First-principles data

Compound, Space group, Theory, Mean electronic relative permittivity, Long-wavelength refractive index (mean over directions), Birefringence (extraordinary less ordinary index), experimental value
caesium hexafluorohafnate, #164, PBE, 2.216, 1.489, -0.023, -
caesium chloride, #221, LDA, 3.155, 1.776, 0.000, "electronic permittivity 2.6 (table mostly at 300 K), refractive index 1.64 (at 589.3 nm)"